DFT results

MgNi3Ga2 (P-3m1)
functional: DFT-r2SCAN
formation energy: -0.34 eV/atom

yttrium silicide (Y₄Si₃) (I4̄3d), isolated Hg solute atom
functional: DFT-r2SCAN
heat of solution of Hg on Si's site: -0.09 eV
heat of solution of Hg on Si's site at saturation: 0.65 eV
change of volume by one atom of Hg on Si's site: 5.9 Å³

K2Na4Ca18O21 (P-3m1)
functional: r2SCAN+rVV10
density: 3.11 g/cm³
energy above competing phases: 46 meV/atom
cohesive energy: 5.20 eV/atom
states at Fermi level: 0.09 per eV per atom

realgar (As4S4) (P21/c)
functional: DFT-r2SCAN
electrons' distance to the next band at their edge: 0.28 eV
holes' least distance to the next band, among the states near their edge: 0.14 eV
hole mass in the lightest direction: 1.17 mₑ
hole mass in the heaviest direction: 1.88 mₑ
distance from the holes' edge to the other spin's: 0.00 eV
holes' distance to the next band at their edge: 0.37 eV

gadolinium protactinium oxide (GdPaO₄) (R3̄m)
functional: DFT-r2SCAN
bulk modulus: 199 GPa

Hf8Cd2Al2N5 (P3m1)
functional: DFT-r2SCAN
density: 11.39 g/cm³
cohesive energy: 6.19 eV/atom
states at Fermi level: 0.299 per eV per atom

Sr-Pd compound SrPd₅ (P6/mmm), neutral Pd vacancy
functional: DFT-r2SCAN
change of the net moment by a vacancy: 0.00 μB

sodium zinc indium fluoride (Na₃Zn₄InF₁₂) (R3), gap: G0W0
functional: G0W0@r2SCAN
computed least direct gap by G0W0, before the exciton: 6.92 eV

Ir2Nb9N8 (R3m)
functional: DFT-r2SCAN
density: 10.03 g/cm³
energy above competing phases: 88 meV/atom
cohesive energy: 6.94 eV/atom
states at Fermi level: 0.26 per eV per atom

RbCuTe (P63/mmc)
functional: DFT-r2SCAN
magnetic moment: 0.00 μB/atom

magnesium gold tin oxide (MgAu₂SnO₄) (Pnnm)
functional: DFT-HSE06
computed least direct gap: 1.40 eV
computed band gap with spin-orbit coupling: 1.31 eV
density: 9.29 g/cm³
energy above competing phases: 30 meV/atom

Ta₃Cd₄SbO₁₄ (R3̄m)
functional: DFT-HSE06
computed least direct gap: 4.00 eV
computed band gap with spin-orbit coupling: 3.59 eV

Ru-Cu-Al compound RuCuAl₂ (P4/mmm)
functional: DFT-r2SCAN
shear modulus: 95 GPa
Young's modulus: 242 GPa

SnPbK₂I₂Cl₄ (P2₁/c)
functional: r2SCAN+rVV10
bulk modulus: 17 GPa

Th₃AsN₃ (P4₂/mnm)
functional: r2SCANh
computed band gap: 1.77 eV

sodium scandium selenide (NaScSe₂) (R3̄m)
functional: DFT-HSE06
computed band gap: 2.20 eV